DFT results

Within an optimally tuned hybrid (PBE-based, with a spin-orbit correction), rhombohedral RbInO2 (space group R-3m, rhombohedral) is found to have a computed excess of the least direct gap over the band gap, by the optimally tuned hybrid of 0.18 eV.